Computed values

r²SCAN run on SnSi3O8 in C2/m, No. 12 finished: cell parameter a = 8.560 Å, length of lattice vector b = 5.655 Å, cell length c = 4.346 Å
GGA-PBE run on monoclinic ZrO2 in P21/c, Nb substituting for Zr, 25% Nb finished: cell parameter a = 5.154 Å, length of lattice vector b = 5.209 Å, cell length c = 5.365 Å, ⟨d_NN⟩ (dopant site, 7-fold coordination) = 2.136 Å, ΔV/V (per-atom volumes) = -1.776 %
GGA-PBE run on Al4Sb3P in P-43m, No. 215 finished: cell parameter a = 6.045 Å, volumetric mass density = 3.790 g/cm3, ⟨d_NN⟩ = 2.541 Å, mean separation ⟨d⟩ between antimony and its 4 closest neighbors = 2.673 Å
GGA-PBEsol run on Al2PAs in R3m, under +0.5% of biaxial strain in the (0001) plane ({111} on the underlying cubic axes) finished: cell parameter a = 3.961 Å, cell length c = 19.29 Å
GGA-PBEsol run on GaInO3 in R3c, No. 161, tungsten incorporated on the indium sublattice, substituted fraction x = 1/8 finished: cell parameter a = 5.274 Å, cell length c = 13.82 Å, ⟨d_NN⟩ (dopant site, 6-fold coordination) = 2.059 Å, ΔV/V (per-atom volumes) = 0.644 %
PBE+D3(BJ) run on GaInSSe in P3m1, No. 156, antimony incorporated on the sulfur sublattice (next to 3 Ga), dopant: Sb, 12.5% finished: cell parameter a = 3.857 Å, cell length c = 16.05 Å, ⟨d_NN⟩ (dopant site, 3-fold coordination) = 2.605 Å, ΔV/V (per-atom volumes) = 2.366 %
GGA-PBE run on TiMoCoAl5 in P4/mmm finished: cell parameter a = 3.746 Å, cell length c = 8.384 Å
GGA-PBEsol run on four-layer hexagonal barium ruthenate, antimony incorporated on the ruthenium sublattice, substituted fraction x = 1/8 finished: cell parameter a = 5.700 Å, cell length c = 9.542 Å, ⟨d_NN⟩ (dopant site, 6-fold coordination) = 2.001 Å, ΔV/V (per-atom volumes) = 1.998 %